Calculated properties

We ran r2SCAN meta-GGA on an O atom (bonded to 1 In, 1 Ga and 2 Zn; 3.76 Å from the defect) at interstitial H (charge +1; as a hydroxyl; nearest metals Zn at 2.3 Å, In at 2.6 Å, Ga at 2.6 Å, Zn at 2.7 Å and In at 3.0 Å) in InGaZnO4 (amorphous, quench rate = 270 K/ps) (remark: such values missed their lab check; a learned potential made the glass) and found that its electric quadrupole coupling constant C_Q of the O-17 nucleus is 2.61 MHz and its EFG asymmetry parameter η is 0.40.